{"formula": "BiRhBaO6", "sg": "P312", "xc": "BEEF-vdW", "remark": "doubtful: it includes the strain energy of another functional's geometry", "formation energy [eV/atom]": -1.32}